Simulation summary

At the transition-state theory on rev-vdW-DF2//r2SCAN+rVV10 level, the reaction MoO2Cl2 → MoO2Cl2* (between the inhibitors) at a full inhibitor layer of pyridine (bound by pyridine → C5H4N* + ½ H2; 4.7 per nm²), less one molecule per cell, on clean W(110) surface (supercell area 1.48 nm², p_gas = 10 Pa) (remark: not checked against measurements; from a constrained structure, not a true saddle; the inhibitors move aside, over an unknown barrier; the top may be a constrained point on the way into the layer; with estimated vibrations) shows a log10 of the net rate per site in s⁻¹ at 250 °C, ignoring competing reactions of 1.3, a log10 of the net rate per site in s⁻¹ at 400 °C, ignoring competing reactions of 3.8 and a log10 of the net rate per site in s⁻¹ at 550 °C, ignoring competing reactions of 4.0.

According to HSE, interstitial Zn in alpha-TeO2 [P41212] (remark: a further charge may be stable; a lower state may be missing; this method missed its lab check) has a most positive stable charge state of 2 e and a q_min (lowest stable charge state) of 0.00 e.

At the RPBE//rev-vdW-DF2 level, the reaction Ti(C2H5)F3* + H* → TiF3* + C2H6* on Al-terminated Al3Ti(110) shows an activation energy relative to the separately adsorbed reactants of 0.51 eV.

At the ωB97M-V/C-PCM//B3LYP-D4 level, SiF(NH2)3 + H3PO4 → NH3 + SiF(NH2)2(OP(O)(OH)2) in aqueous solution (undissociated solutes at 1 mol L⁻¹ in pure water, no explicit solvent molecules) (remark: checked against only a few measurements) shows a reaction free energy at 25 °C of -42.9 kJ mol⁻¹.

At the HSE06 ΔSCF on r2SCAN+rVV10 geometries level, a surface Hf atom (bonded to 6 O, and to N of the adsorbate; 1.7 Å below the adsorbate-free surface's top heavy atom; one of 2 alike) beside the adsorbed product of the step O-H* + Hf(NEt2)4 → O-Hf(NEt2)3* + HNEt2 on hydroxylated monoclinic HfO2(-111), with 2.3 terminal OH and 2.3 bridging OH per nm² (coverage 0.76 per nm²) (remark: its lab check passed, but had no case like this; the product may have lower forms; less sure for a transition metal in a compound) shows a Hf 4f7/2 binding energy shift relative to the substrate peak of 0.05 eV.

According to HSE, wurtzite-type ZnO containing La at 4.17% of cation sites and charge-balancing cation vacancies at 2.08% of cation sites (stress-free, Zn45La2O48 SQS supercell, one configuration) (remark: not checked against measurements) has a lattice parameter a of 3.264 Å and a c lattice parameter of 5.265 Å.

According to scalar-relativistic LDA, an isolated pair of neutral C and Mn atoms (lowest electronic state found, relative to the separate atoms) (remark: not checked against measurements) has a potential energy of interaction with the atoms 1.4 Å apart of -5.071 eV.

According to harmonic transition-state theory on optB88-vdW//rev-vdW-DF2, the reaction MoBr2* → MoBr* + Br* on Si-terminated tetragonal MoSi2(112) precovered with 12.1 O per nm² (1.24 nm² cell) (remark: the same calculation in rev-vdW-DF2 missed its lab check on clean surfaces' barriers; the surface itself rearranges; a bond is so stretched that an adsorbate may be little more than its pieces; the layer has a lower arrangement that the search missed; the saddle has no imaginary mode on a rigid slab; may include a further rebuilding of the surface) has a log10(k_f/s⁻¹) at 200 °C of 4.0, a log10(k_f/s⁻¹) at 300 °C of 5.5 and a log10(k_f/s⁻¹) at 400 °C of 6.5.

At the transition-state theory with Eckart tunneling on ωB97M-V//ωB97X-D3(BJ) level, the gas-phase oxidative addition Ru(tmm)(CO)2 + HI → RuH(tmm)I(CO)2 (tmm: trimethylenemethane) (remark: this method missed its lab check on rates; in ωB97M-V at 300 °C it's limited by the product's own Gibbs energy, so only an upper bound; a species has a lower, rearranged form; needs a change of spin, so may be far slower; overstated, as the saddle lies below the reactants; may be far slower at low pressure; a species is a high-lying triplet, not what would really form) shows a log10 of the high-pressure-limit rate constant (cm³ molecule⁻¹ s⁻¹) for the singlet pathway at 100 °C of -17.2, a log10 of the high-pressure-limit rate constant (cm³ molecule⁻¹ s⁻¹) for the singlet pathway at 200 °C of -16.0, a log10 of the high-pressure-limit rate constant (cm³ molecule⁻¹ s⁻¹) for the singlet pathway at 300 °C of -15.2 and a log10 of the high-pressure-limit rate constant (cm³ molecule⁻¹ s⁻¹) for the singlet pathway at 400 °C of -14.7.

At the ωB97M-V//PBE0-D3(BJ) level, the gas-phase reaction ZnH(NEt2) → ZnH(NHEt) + C2H4 (remark: not checked against measurements) shows a reaction enthalpy change, ΔH_rxn (298 K) of 81.0 kJ mol⁻¹, a Δ_rG (298 K, 1 bar) of 30 kJ mol⁻¹, a Δ_rG (500 K, 1 bar) of -5 kJ mol⁻¹ and a Δ_rG (700 K, 1 bar) of -40 kJ mol⁻¹.

At the r²SCAN level, an O atom (bonded to 4 In; 3.55 Å from the defect) at an O vacancy (charge +2; the missing O was bonded to 3 In; nearest metals In at 1.7 Å, In at 2.3 Å, In at 2.4 Å, In at 3.1 Å and In at 3.3 Å) in amorphous In-Ga-Zn oxide (In:Ga:Zn = 10:1:1) (remark: not checked against measurements; a learned potential made the glass; includes a lasting rearrangement of the glass; without the cell's charged background, about 0.2 eV higher per unit of positive charge; with the core hole its sign may differ) shows an initial-state O 1s core-level shift (CLS) from the mean O binding energy in the defect-free film of 0.14 eV and a change in the atom's initial-state O 1s binding energy on introducing the defect of 0.01 eV.

At the scalar-relativistic r2SCAN level, the isolated neutral Ru–In diatomic system (lowest electronic state found, head-on collision, vs. center-of-mass energy) (remark: not checked against measurements) shows a r_min at 1000 eV of 0.703 Å and a r_min at 3000 eV of 0.505 Å.